Computed values

| Crystal | Symmetry | Theory | Electronic density of states near the Fermi level (within about 0.2 eV) [states/eV per atom] |
|---|---|---|---|
| C5NbW4 | Amm2 | LDA | 0.330 |